Simulation summary

La2SbTe3 [P4/nmm], P substitutional on Te (PTe) (site 1 of 3), 4.17% P doping | r2SCAN (remark: doubtful: the cell's symmetry or starting geometry may have kept it from a lower structure) | doped-site bond distance d_avg, averaged over the 8 nearest neighbours: 3.144 Å
super-Cmcm InSb, Co substitutional on In (CoIn) (site 1 of 2), 1 in every 12 substituted | PBEsol | doped-site bond distance d_avg, averaged over the 8 nearest neighbours: 2.849 Å | volumetric strain based on volume per atom: -1.667 %
Ba5Bi2O2 [C2/m], Sn substituting for Bi, 1 in 8 | r2SCAN (remark: doubtful: the result may have an error that comes from the set-up or the analysis) | doped-site bond distance d_avg, averaged over the 8 nearest neighbours: 3.765 Å
c-Zr3N4 [I-43d], Cu substituting for Zr, 16.7% Cu | r2SCAN | doped-site bond distance d_avg, averaged over the 8 nearest neighbours: 2.378 Å | volumetric strain based on volume per atom: -1.585 %
Fe4Co7Pt3 [P4mm], Ag substitutional on Fe (AgFe) (site 1 of 4), 25% Ag doping | r2SCAN | doped-site bond distance d_avg, averaged over the 8 nearest neighbours: 2.754 Å
HfSiO4 [I41/amd], Re substituting for Hf, 1 in 8 | PBEsol (remark: doubtful: the result may have an error that comes from the set-up or the analysis) | doped-site bond distance d_avg, averaged over the 8 nearest neighbours: 2.183 Å
CsCl-type RuAl, Mo substitutional on Ru (MoRu), 1 in every 16 substituted | r2SCAN (remark: doubtful: the result may have an error that comes from the set-up or the analysis) | doped-site bond distance d_avg, averaged over the 8 nearest neighbours: 2.673 Å
HCuTlSeO5 [P21/m], Al substituting for Tl, 1 in 4 | rVV10 (remark: not the ground state) | doped-site bond distance d_avg, averaged over the 8 nearest neighbours: 2.333 Å | volumetric strain based on volume per atom: 5.975 %
L21 NbCo2Al, Cd substitutional on Co (CdCo), 25% Cd doping | PBEsol | doped-site bond distance d_avg, averaged over the 8 nearest neighbours: 2.748 Å | volumetric strain based on volume per atom: 9.871 %
CaV2O5 [P21/m], Co substituting for Ca, 1 in 4 | HSE06 (remark: doubtful: the result may have an error that comes from the set-up or the analysis) | doped-site bond distance d_avg, averaged over the 8 nearest neighbours: 2.419 Å
LaAgInGa [F-43m], Cd substitutional on In (CdIn), 6.25% Cd doping | r2SCAN (remark: doubtful: the k-mesh, or the interpolation on it, may be too coarse) | doped-site bond distance d_avg, averaged over the 8 nearest neighbours: 3.033 Å
Sr8AuP5 [I-4], O substitutional on P (OP) (site 2 of 2), 1 in every 10 substituted | r2SCAN (remark: doubtful: the result may have an error that comes from the set-up or the analysis) | doped-site bond distance d_avg, averaged over the 8 nearest neighbours: 3.127 Å
Sr2SnO4 [Cmce], In substituting for Sr, 1 in 8 | HSE06 (remark: doubtful: a label or description may not fit the structure that was computed) | doped-site bond distance d_avg, averaged over the 8 nearest neighbours: 2.781 Å
Y3Pt2Ni [P4/mmm], Cu substitutional on Ni (CuNi), 11.1% Cu doping | r2SCAN (remark: doubtful: the k-mesh, or the interpolation on it, may be too coarse) | doped-site bond distance d_avg, averaged over the 8 nearest neighbours: 2.995 Å | volumetric strain based on volume per atom: 0.258 %
orthorhombic YNiO3, Cr substitutional on Y (CrY), 1 in every 8 substituted | r2SCAN (remark: doubtful: the result may have an error that comes from the set-up or the analysis) | doped-site bond distance d_avg, averaged over the 8 nearest neighbours: 2.248 Å
CaInCl3 [Cmcm], Pb substitutional on In (PbIn), 1 in every 6 substituted | r²SCAN+rVV10 (remark: doubtful: the result may have an error that comes from the set-up or the analysis) | doped-site bond distance d_avg, averaged over the 8 nearest neighbours: 3.277 Å
Y2PdAg [Fm-3m], Zn substitutional on Ag (ZnAg), 1 in every 8 substituted | r2SCAN (remark: doubtful: the k-mesh, or the interpolation on it, may be too coarse) | doped-site bond distance d_avg, averaged over the 8 nearest neighbours: 3.063 Å
fluorite-type CoSi2 [Fm-3m], Ti substituting for Co, 1 in 8 | r2SCAN | doped-site bond distance d_avg, averaged over the 8 nearest neighbours: 2.533 Å | volumetric strain based on volume per atom: 3.730 %
HfS3 [P2_1/m], Te substitutional on Hf (TeHf), 12.5% Te doping | HSE06+D3 (remark: doubtful: the cells may differ in a second way, such as a distortion that only some of them made, so their differences needn't come from the stated change) | doped-site bond distance d_avg, averaged over the 8 nearest neighbours: 2.757 Å
CsCl-type FeAl, Cr substitutional on Fe (CrFe), 1 in every 16 substituted | r2SCAN (remark: doubtful: the cells may differ in a second way, such as a distortion that only some of them made, so their differences needn't come from the stated change) | doped-site bond distance d_avg, averaged over the 8 nearest neighbours: 2.679 Å
V5MoFe2 [I4/mmm], Co substitutional on Fe (Co_Fe), 12.5% Co doping | r2SCAN (remark: doubtful: the cells may be in different spin or electronic states, so their differences needn't come from the stated change) | doped-site bond distance d_avg, averaged over the 8 nearest neighbours: 2.571 Å
Fe11Si5 [Pm-3m], Cd substituting for Fe (next to 8 Fe), 1 in 22 | r2SCAN | doped-site bond distance d_avg, averaged over the 8 nearest neighbours: 2.508 Å | volumetric strain based on volume per atom: 7.151 %
Nb3S4 [P6_3/m], La substitutional on Nb (LaNb), 8.33% La doping | r2SCAN (remark: doubtful: the result may have an error that comes from the set-up or the analysis) | doped-site bond distance d_avg, averaged over the 8 nearest neighbours: 2.947 Å
Li2MgSi [F-43m], Ni substitutional on Li (NiLi) (next to 4 Li and 4 Si), 1 in every 32 substituted | r2SCAN | doped-site bond distance d_avg, averaged over the 8 nearest neighbours: 2.508 Å | volumetric strain based on volume per atom: 0.069 %